Crystal & Space group & Theory & Calculated bandgap energy [eV] \\
\hline
monoclinic As$_{2}$I$_{2}$F$_{11}$ & C2 & DFT (LDA) & 0.00 \\